Calculated properties

Compound; System; Functional; Maximum restoring force on the Br atom [eV/Å]; Br rise at F_max [Å]; θ_exit (from the surface normal, as the Br comes clear) [degrees]; Lateral KE of the ejected Br as it comes clear [eV]; Ek(slab) when the Br gets clear of the surface [eV]; Largest slab-atom displacement at the moment the ejected Br comes clear [Å]
initially clean Mo(110) with 1.2 Br atoms added per nm²; recoil ejection of Br from the surface, kick along the outward normal to the Br atom, which has 3 Br-Mo bonds to the surface and is outermost, 0.84 nm² cell at 0 K, one trajectory after a recoil of 4.379 eV; r2SCAN molecular dynamics; 1.91; 0.70; 3; 0.00; 0.08; 0.17